DFT results

Q: What does r2SCAN give for an O atom (bonded to 2 In and 2 Zn; 2.31 Å from the defect) at an O vacancy (charge +2; the missing O was bonded to 3 In and 1 Zn; nearest metals Zn at 2.3 Å, In at 2.3 Å, In at 2.4 Å, In at 2.7 Å and Zn at 3.1 Å) in amorphous In-Ga-Zn oxide (In:Ga:Zn = 10:1:1) (remark: not checked against measurements; a learned potential made the glass; without the cell's charged background, about 0.2 eV higher per unit of positive charge; with the core hole its sign may differ)?
A: The ΔEB(O 1s, initial state) with respect to the pristine-film O average is 0.70 eV and the initial-state O 1s core-level binding energy shift relative to the same atom in the defect-free structure is 0.52 eV.

Task: estimate the r2SCAN result for an O atom (bonded to 1 Ga and 2 Zn; 3.29 Å from the defect) at an O vacancy holding one H (charge +1; as H on metal; the missing O was bonded to 1 In, 2 Ga and 1 Zn; nearest metals Zn at 1.9 Å, In at 2.0 Å, Ga at 2.4 Å, Ga at 2.9 Å and Ga at 3.2 Å) in amorphous In-Ga-Zn oxide (In:Ga:Zn = 1:2:1) (remark: not checked against measurements; a learned potential made the glass; includes a lasting rearrangement of the glass; without the cell's charged background, about 0.2 eV higher per unit of positive charge; with the core hole its sign may differ).
Answer: ΔEB(O 1s, initial state) with respect to the pristine-film O average -0.32 eV and initial-state O 1s core-level binding energy shift relative to the same atom in the defect-free structure 0.04 eV

Task: estimate the r2SCAN result for an O atom (bonded to 3 In; 3.04 Å from the defect) at an O vacancy (charge 0; the missing O was bonded to 4 In; nearest metals In at 1.9 Å, In at 2.1 Å, In at 2.2 Å, In at 2.6 Å and In at 3.6 Å) in amorphous In-Ga oxide (In:Ga = 2:1) (remark: not checked against measurements; a learned potential made the glass; it may ionize in a larger cell; with the core hole its sign may differ).
Answer: ΔEB(O 1s, initial state) with respect to the pristine-film O average -0.66 eV and initial-state O 1s core-level binding energy shift relative to the same atom in the defect-free structure 0.16 eV

Task: estimate the r2SCAN result for an O atom (bonded to 1 Ga and 2 Zn; to 1 Ga and 3 Zn without the defect; 3.87 Å from the defect) at an O vacancy (charge 0; the missing O was bonded to 1 In, 1 Ga and 2 Zn; nearest metals Ga at 1.7 Å, Zn at 1.8 Å, Zn at 2.3 Å, In at 2.4 Å and Zn at 3.2 Å) in amorphous InGaZnO4 (remark: not checked against measurements; a learned potential made the glass; with the core hole its sign may differ).
Answer: ΔEB(O 1s, initial state) with respect to the pristine-film O average -0.07 eV and initial-state O 1s core-level binding energy shift relative to the same atom in the defect-free structure -0.53 eV

Q: What does r2SCAN give for an O atom (neighbours Zn at 1.91 Å (which has 3 O), Zn at 1.95 Å (4 O), Zn at 2.00 Å (4 O), Zn at 2.07 Å (5 O); 2.73 Å from the defect) at an O vacancy (charge 0; the missing O was bonded to 1 In and 3 Zn; nearest metals In at 1.9 Å, Zn at 2.0 Å, Zn at 2.5 Å, Zn at 2.6 Å and Zn at 3.3 Å) in amorphous In-Zn oxide (In:Zn = 1:2) (remark: not checked against measurements; a learned potential made the glass; the structure isn't a minimum in HSE06; includes a lasting rearrangement of the glass; with the core hole its sign may differ)?
A: The ΔEB(O 1s, initial state) with respect to the pristine-film O average is 0.61 eV and the initial-state O 1s core-level binding energy shift relative to the same atom in the defect-free structure is 0.64 eV.

Task: estimate the r2SCAN result for an O atom (bonded to 1 Ga and 3 Zn; 3.64 Å from the defect) at interstitial H (charge +1; as a hydroxyl; nearest metals Zn at 2.5 Å, Zn at 2.5 Å, Zn at 2.5 Å, Zn at 2.9 Å and Ga at 2.9 Å) in non-crystalline Ga-Zn oxide of metal composition Ga:Zn = 1:2 (remark: not checked against measurements; a learned potential made the glass; without the cell's charged background, about 0.2 eV higher per unit of positive charge; with the core hole its sign may differ).
Answer: ΔEB(O 1s, initial state) with respect to the pristine-film O average 0.56 eV and initial-state O 1s core-level binding energy shift relative to the same atom in the defect-free structure 0.01 eV

Task: estimate the r2SCAN result for an O atom (neighbours Ga at 1.86 Å (which has 5 O), Ga at 1.89 Å (4 O), Ga at 1.91 Å (5 O); 2.31 Å from the defect) at an O vacancy (charge +2; the missing O was bonded to 4 Ga; nearest metals Ga at 1.9 Å, Ga at 2.1 Å, Ga at 2.4 Å, Ga at 2.6 Å and Ga at 3.1 Å) in Ga2O3 in the amorphous phase (remark: not checked against measurements; a learned potential made the glass; without the cell's charged background, about 0.2 eV higher per unit of positive charge; with the core hole its sign may differ).
Answer: ΔEB(O 1s, initial state) with respect to the pristine-film O average 0.38 eV and initial-state O 1s core-level binding energy shift relative to the same atom in the defect-free structure 0.78 eV

Q: What does r2SCAN give for an O atom (bonded to 3 In; 2.88 Å from the defect) at interstitial H (charge -1; as a hydroxyl; nearest metals In at 2.6 Å, In at 2.7 Å, In at 2.8 Å, In at 2.8 Å and In at 3.1 Å) in In2O3 in the amorphous phase (remark: not checked against measurements; a learned potential made the glass; it may ionize in a larger cell; metals trap two of the electrons, and in HSE06 such forms are almost never as stable as charge +1; includes a lasting rearrangement of the glass; without the cell's charged background, about 0.2 eV higher per unit of positive charge; with the core hole its sign may differ)?
A: The ΔEB(O 1s, initial state) with respect to the pristine-film O average is -0.34 eV and the initial-state O 1s core-level binding energy shift relative to the same atom in the defect-free structure is -0.48 eV.

Task: estimate the r2SCAN result for an O atom (neighbours Ga at 1.89 Å (which has 4 O), Zn at 2.04 Å (4 O), In at 2.13 Å (6 O), In at 2.44 Å (6 O)) in In-Ga-Zn oxide (amorphous, 5:1:6 metal atomic ratio) (defect-free, quenched sample 1) (remark: not checked against measurements; a learned potential made the glass).
Answer: ΔEB(O 1s, initial state) with respect to the pristine-film O average 0.40 eV

Task: estimate the r2SCAN result for an O atom (bonded to 1 In and 3 Zn; 2.87 Å from the defect) at interstitial H (charge -1; as a hydroxyl; nearest metals Zn at 2.7 Å, Ga at 2.7 Å, Zn at 2.7 Å, In at 2.8 Å and In at 3.0 Å) in In-Ga-Zn oxide (amorphous, 4:2:3 metal atomic ratio) (remark: not checked against measurements; a learned potential made the glass; metals trap two of the electrons, and in HSE06 such forms are almost never as stable as charge +1; includes a lasting rearrangement of the glass; without the cell's charged background, about 0.2 eV higher per unit of positive charge; with the core hole its sign may differ).
Answer: ΔEB(O 1s, initial state) with respect to the pristine-film O average 0.29 eV and initial-state O 1s core-level binding energy shift relative to the same atom in the defect-free structure -0.17 eV

Q: What does r2SCAN give for an O atom (bonded to 1 In and 2 Ga; 2.67 Å from the defect) at an O vacancy holding one H (charge -1; as H on metal; the missing O was bonded to 2 In and 2 Ga; nearest metals In at 2.0 Å, In at 2.3 Å, Ga at 2.3 Å, Ga at 2.3 Å and In at 2.9 Å) in In-Ga-Zn oxide (amorphous, 3:2:1 metal atomic ratio) (remark: not checked against measurements; a learned potential made the glass; it may ionize in a larger cell; metals trap two of the electrons, and in HSE06 such forms are almost never as stable as charge +1; without the cell's charged background, about 0.2 eV higher per unit of positive charge; with the core hole its sign may differ)?
A: The ΔEB(O 1s, initial state) with respect to the pristine-film O average is 0.08 eV and the initial-state O 1s core-level binding energy shift relative to the same atom in the defect-free structure is 0.20 eV.

Task: estimate the r2SCAN result for an O atom (bonded to 4 In; 2.64 Å from the defect) at an O vacancy holding two H (charge +2; as one H on metal and a hydroxyl; the missing O was bonded to 3 In and 1 Ga; nearest metals In at 2.2 Å, In at 2.2 Å, In at 2.3 Å, Ga at 2.4 Å and In at 3.1 Å) in In-Ga-Zn oxide (amorphous, 4:1:1 metal atomic ratio) (remark: not checked against measurements; a learned potential made the glass; without the cell's charged background, about 0.2 eV higher per unit of positive charge; with the core hole its sign may differ).
Answer: ΔEB(O 1s, initial state) with respect to the pristine-film O average 0.41 eV and initial-state O 1s core-level binding energy shift relative to the same atom in the defect-free structure 0.29 eV

Task: estimate the r2SCAN result for an O atom (neighbours Zn at 1.98 Å (which has 4 O), Zn at 2.00 Å (4 O), Zn at 2.06 Å (4 O), Zn at 2.09 Å (4 O)) in non-crystalline In-Zn oxide of metal composition In:Zn = 1:3 (defect-free, quenched sample 1) (remark: not checked against measurements; a learned potential made the glass).
Answer: ΔEB(O 1s, initial state) with respect to the pristine-film O average 0.02 eV

Task: estimate the r2SCAN result for an O atom (of a hydroxyl; neighbours In at 2.13 Å (which has 5 O), In at 2.13 Å (6 O), In at 2.53 Å (3 O); H at 1.005 Å; 1.0 Å from the defect) at interstitial H (charge -1; as a hydroxyl; nearest metals In at 2.6 Å, In at 2.6 Å, Ga at 2.6 Å, In at 3.0 Å and In at 3.1 Å) in In-Ga-Zn oxide (amorphous, 2:1:1 metal atomic ratio) (remark: not checked against measurements; a learned potential made the glass; it may ionize in a larger cell; metals trap two of the electrons, and in HSE06 such forms are almost never as stable as charge +1; includes a lasting rearrangement of the glass; without the cell's charged background, about 0.2 eV higher per unit of positive charge; with the core hole its sign may differ).
Answer: ΔEB(O 1s, initial state) with respect to the pristine-film O average 0.79 eV and initial-state O 1s core-level binding energy shift relative to the same atom in the defect-free structure 1.14 eV

Task: estimate the r2SCAN result for an O atom (bonded to 1 In and 2 Zn; 3.08 Å from the defect) at an O vacancy (charge 0; the missing O was bonded to 3 In; nearest metals In at 1.8 Å, In at 1.9 Å, In at 2.5 Å, In at 3.2 Å and Zn at 3.5 Å) in amorphous In-Ga-Zn oxide (In:Ga:Zn = 2:1:2) (remark: not checked against measurements; a learned potential made the glass; with the core hole its sign may differ).
Answer: ΔEB(O 1s, initial state) with respect to the pristine-film O average -0.26 eV and initial-state O 1s core-level binding energy shift relative to the same atom in the defect-free structure -0.13 eV

Task: estimate the r2SCAN result for an O atom (bonded to 3 In and 1 Ga; 2.48 Å from the defect) at interstitial H (charge -1; as H on metal; nearest metals Ga at 1.8 Å, In at 1.8 Å, Zn at 2.9 Å, In at 3.0 Å and In at 3.3 Å) in In-Ga-Zn oxide (amorphous, 3:1:2 metal atomic ratio) (remark: not checked against measurements; a learned potential made the glass; usually not the lowest form at this charge; without the cell's charged background, about 0.2 eV higher per unit of positive charge; with the core hole its sign may differ).
Answer: ΔEB(O 1s, initial state) with respect to the pristine-film O average 0.05 eV and initial-state O 1s core-level binding energy shift relative to the same atom in the defect-free structure -0.20 eV

Task: estimate the r2SCAN result for an O atom (bonded to 1 In and 2 Ga; 2.99 Å from the defect) at an O vacancy holding one H (charge +1; as H on metal; the missing O was bonded to 1 In and 2 Ga; nearest metals Ga at 1.9 Å, In at 2.5 Å, Ga at 2.9 Å, Ga at 2.9 Å and Ga at 3.3 Å) in In-Ga-Zn oxide (amorphous, 1:4:1 metal atomic ratio) (remark: not checked against measurements; a learned potential made the glass; without the cell's charged background, about 0.2 eV higher per unit of positive charge; with the core hole its sign may differ).
Answer: ΔEB(O 1s, initial state) with respect to the pristine-film O average -0.34 eV and initial-state O 1s core-level binding energy shift relative to the same atom in the defect-free structure -0.06 eV

Q: What does r2SCAN give for an O atom (bonded to 3 Ga; 2.75 Å from the defect) at interstitial H (charge -1; as a hydroxyl; nearest metals Ga at 2.4 Å, Zn at 2.4 Å, Ga at 2.7 Å, Ga at 2.9 Å and Ga at 2.9 Å) in non-crystalline Ga-Zn oxide of metal composition Ga:Zn = 2:1 (remark: not checked against measurements; a learned potential made the glass; metals trap two of the electrons, and in HSE06 such forms are almost never as stable as charge +1; includes a lasting rearrangement of the glass; without the cell's charged background, about 0.2 eV higher per unit of positive charge; with the core hole its sign may differ)?
A: The ΔEB(O 1s, initial state) with respect to the pristine-film O average is 0.23 eV and the initial-state O 1s core-level binding energy shift relative to the same atom in the defect-free structure is -0.07 eV.

Q: What does r2SCAN give for an O atom (bonded to 2 In and 2 Zn; 3.76 Å from the defect) at interstitial H (charge +1; as a hydroxyl; nearest metals Ga at 2.5 Å, Zn at 2.6 Å, In at 2.7 Å, In at 2.9 Å and In at 3.1 Å) in In-Ga-Zn oxide (amorphous, 3:1:1 metal atomic ratio) (remark: not checked against measurements; a learned potential made the glass; without the cell's charged background, about 0.2 eV higher per unit of positive charge; with the core hole its sign may differ)?
A: The ΔEB(O 1s, initial state) with respect to the pristine-film O average is -0.01 eV and the initial-state O 1s core-level binding energy shift relative to the same atom in the defect-free structure is 0.10 eV.

Task: estimate the r2SCAN result for an O atom (bonded to 1 In and 2 Ga; 3.02 Å from the defect) at an O vacancy (charge 0; the missing O was bonded to 2 In and 1 Ga; nearest metals Ga at 1.7 Å, In at 1.9 Å, In at 2.0 Å, Ga at 3.7 Å and In at 3.7 Å) in non-crystalline In-Ga oxide of metal composition In:Ga = 1:1 (remark: not checked against measurements; a learned potential made the glass; the structure isn't a minimum in HSE06; with the core hole its sign may differ).
Answer: ΔEB(O 1s, initial state) with respect to the pristine-film O average 0.04 eV and initial-state O 1s core-level binding energy shift relative to the same atom in the defect-free structure -0.01 eV

Task: estimate the r2SCAN result for an O atom (bonded to 2 Ga and 1 Zn; 2.25 Å from the defect) at interstitial H (charge -1; as a hydroxyl; nearest metals Zn at 2.5 Å, Zn at 2.6 Å, In at 2.7 Å, Ga at 3.0 Å and Zn at 3.0 Å) in In-Ga-Zn oxide (amorphous, 1:3:6 metal atomic ratio) (remark: not checked against measurements; a learned potential made the glass; it may ionize in a larger cell; metals trap two of the electrons, and in HSE06 such forms are almost never as stable as charge +1; includes a lasting rearrangement of the glass; without the cell's charged background, about 0.2 eV higher per unit of positive charge; with the core hole its sign may differ).
Answer: ΔEB(O 1s, initial state) with respect to the pristine-film O average 0.07 eV and initial-state O 1s core-level binding energy shift relative to the same atom in the defect-free structure 0.14 eV

Q: What does r2SCAN give for an O atom (bonded to 4 Zn; 3.99 Å from the defect) at interstitial H (charge -1; as a hydroxyl; nearest metals Zn at 2.4 Å, Zn at 2.4 Å, Zn at 2.6 Å, Zn at 2.6 Å and Zn at 3.3 Å) in non-crystalline Ga-Zn oxide of metal composition Ga:Zn = 1:5 (remark: not checked against measurements; a learned potential made the glass; it may ionize in a larger cell; metals trap two of the electrons, and in HSE06 such forms are almost never as stable as charge +1; includes a lasting rearrangement of the glass; without the cell's charged background, about 0.2 eV higher per unit of positive charge; with the core hole its sign may differ)?
A: The ΔEB(O 1s, initial state) with respect to the pristine-film O average is -0.29 eV and the initial-state O 1s core-level binding energy shift relative to the same atom in the defect-free structure is 0.03 eV.

Task: estimate the r2SCAN result for an O atom (bonded to 2 Ga and 1 Zn; 3.96 Å from the defect) at an O vacancy (charge 0; the missing O was bonded to 2 In and 1 Ga; nearest metals In at 2.2 Å, In at 2.3 Å, Ga at 2.9 Å, In at 3.0 Å and Zn at 3.4 Å) in In-Ga-Zn oxide (amorphous, 2:3:1 metal atomic ratio) (remark: not checked against measurements; a learned potential made the glass; it may ionize in a larger cell; with the core hole its sign may differ).
Answer: ΔEB(O 1s, initial state) with respect to the pristine-film O average -0.38 eV and initial-state O 1s core-level binding energy shift relative to the same atom in the defect-free structure 0.18 eV

Q: What does r2SCAN give for an O atom (bonded to 1 In and 2 Ga; 2.98 Å from the defect) at an O vacancy (charge +2; the missing O was bonded to 1 In and 2 Ga; nearest metals Ga at 2.1 Å, In at 2.3 Å, Ga at 2.8 Å, In at 3.4 Å and Ga at 3.4 Å) in non-crystalline In-Ga oxide of metal composition In:Ga = 3:1 (remark: not checked against measurements; a learned potential made the glass; includes a lasting rearrangement of the glass; without the cell's charged background, about 0.2 eV higher per unit of positive charge; with the core hole its sign may differ)?
A: The ΔEB(O 1s, initial state) with respect to the pristine-film O average is -0.09 eV and the initial-state O 1s core-level binding energy shift relative to the same atom in the defect-free structure is 0.21 eV.